Q: What does GGA-PBEsol give for the orthorhombic tungsten diphosphide (010) surface (thickness t = 5.6 Å)?
A: The work function is 5.06 eV.

Q: What does GGA-PBE give for orthorhombic Ti3ZrS6O2 (Amm2)?
A: The mean distance from S to its 3 nearest neighbours is 2.492 Å.

Q: What does r²SCAN give for the monoclinic TaBiBa2O6 (010) surface (thickness t = 6.1 Å)?
A: The surface energy is 0.55 J/m².

Q: What does GGA-PBE give for monoclinic Pb5S4Te (C2/m) (remark: doubtful)?
A: The hole mass (harmonic mean over directions) is 0.147 m_e.

Q: What does r²SCAN give for Ti2ZrS3Se3 (P3m1)?
A: The density of states within about 0.4 eV of the Fermi level is 0.198 states/eV per atom.

Task: estimate the PBEsol+D3(BJ) result for triclinic Ge2PbSiN4O2 (P1).
Answer: electron effective mass 0.44 electron masses

Task: estimate the r²SCAN result for substitutional Cd on the In site (site 2 of 4) in triclinic In7As4Sb3 (P1) (1 out of 14).
Answer: substitution energy 0.73 eV

Task: estimate the GGA-PBE result for the M-type lutetium orthotantalate (010) surface (C2/c) (thickness t = 5.4 Å).
Answer: ionization energy 7.14 eV

Q: What does PET-OMat-S (machine-learned potential) give for the trigonal Ag2Au (0001) surface (P-3m1) (thickness t = 21.7 Å)?
A: The surface energy is 0.78 J/m².

Q: What does GGA-PBE give for a 2D slab of hexagonal tungsten(IV) oxide (P63/mmc) (4L)?
A: The electron affinity is 5.08 eV.

Task: estimate the HSE06 result for a (110) film of InP (about 8 Å thick, with Sb for the outermost P).
Answer: ionization energy 4.67 eV

Task: estimate the GGA-PBEsol result for Ti substituting for V in calcite-type VBO3 (R-3c) (1 in 8).
Answer: substitution energy -1.65 eV

Q: What does LDA give for a neutral C-on-Si antisite (next to 1 C) in CSi3 (P3m1) (36-atom cell)?
A: The density of states within about 0.4 eV of the Fermi level is 0.206 states/eV per atom.

Q: What does WC give for the (001) surface of Fe4Co (I4/mmm) (14.1 Å film)?
A: The magnetic moment is 2.37 μB per atom.

Q: What does PBE+D3 give for substitutional C on the N site (site 2 of 2) in rhombohedral B3N2P (R32) (1 out of 12) (remark: doubtful: the moment doesn't fit the electron count, so bands are partly filled on this k-mesh)?
A: The net spin moment of the cell is 0.556 μB and the largest spin moment on one atom is 0.224 μB.

Q: What does SevenNet-l3i5 (machine-learned potential) give for tetragonal Hg2SnCdS4 (P4/mmm)?
A: The volume is 22.2 Å³ per atom.